{"compound": "Ba₆PdAg₅", "space_group": "Cmmm", "method": "MACE-MPA-0 (machine-learned potential)", "energy of formation [eV per atom]": -0.28}
{"compound": "Fe5Pt2Ni5", "space_group": "C2/m", "method": "GGA-PBEsol", "net moment [μB per atom]": 1.43}
{"compound": "HfZr2TiN4", "space_group": "P-6m2", "method": "BLYP", "density of states within about 0.4 eV of the Fermi level [states/eV per atom]": 0.315}
{"compound": "Au₃SnBi₃(0001) surface", "space_group": "R3̄", "system": "11.3 Å film", "method": "GGA-PBEsol", "remark": "doubtful", "density of states within about 0.2 eV of the Fermi level [states/eV per atom]": 0.508}
{"compound": "InGaAs₂(100) surface", "space_group": "P4̄m2", "system": "6.2 Å film", "method": "HISS", "calculated smallest direct gap [eV]": 1.555, "experimental value": "Ga0.5In0.5As (alloy, F-43m): band gap = 0.72 eV (polycrystal, 300 K, direct, n = 5e16 to 2.5e18 cm-3, photoconductivity)"}
{"compound": "Mg₂Ir₃Sb", "system": "(101̄0)-oriented film, about 8 Å thick (on the ordered crystal's own axes), with In for the outermost Mg", "method": "HSEsol", "calculated band gap [eV]": 0.00}
{"compound": "Y₈GeP₃Te₄", "space_group": "R3̄m", "system": "bromine atom occupying a tellurium lattice site (Br_Te) (site 1 of 2), 1 in 8", "method": "r2SCAN meta-GGA", "density of states within about 0.4 eV of the Fermi level [states/eV per atom]": 0.338}
{"compound": "Na₂CN₂(100) surface", "space_group": "C2/m", "system": "14.2 Å film", "method": "rev-vdW-DF2", "electron affinity [eV]": 2.05}
{"compound": "FePd2O6", "space_group": "P-31m", "method": "r2SCAN+rVV10", "energy of formation [eV per atom]": -0.70}
{"compound": "In3As2Sb", "space_group": "P-3m1", "method": "mBEEF", "density of states within about 0.4 eV of the Fermi level [states/eV per atom]": 0.470}
{"compound": "Ca₂Zn₄InGa₃", "space_group": "P4̄m2", "system": "tin atom occupying an indium lattice site (Sn_In), 1 in 4", "method": "HISS", "density of states within about 0.4 eV of the Fermi level [states/eV per atom]": 0.242}
{"compound": "Ag₂HgGeS₃Se", "space_group": "Cm", "method": "r2SCAN meta-GGA", "remark": "doubtful", "hole mass (harmonic mean over directions) [m_e]": 0.279}
{"compound": "TaWV₂S₈", "space_group": "Pmm2", "system": "aluminum atom occupying a vanadium lattice site (Al_V) (site 1 of 2), 1 in 4", "method": "rVV10", "lattice constant a [Å]": 3.280, "lattice constant b [Å]": 12.21, "lattice constant c [Å]": 5.668, "mean distance from the doped site to its 6 nearest neighbours [Å]": 2.458, "change in volume per atom [%]": 1.134}
{"compound": "Cu₃Al(112̄0) surface", "space_group": "P3m1", "system": "6.6 Å film", "method": "r2SCAN meta-GGA", "surface energy [J/m²]": 1.43}
{"compound": "VRh₅(010) surface", "space_group": "Cmmm", "system": "11.2 Å film", "method": "GGA-PBEsol", "density of states within about 0.2 eV of the Fermi level [states/eV per atom]": 1.026}
{"compound": "ScCoAl₅", "space_group": "P4/mmm", "system": "manganese atom occupying a cobalt lattice site (Mn_Co), 1 in 4", "method": "TM", "density of states within about 0.4 eV of the Fermi level [states/eV per atom]": 0.396}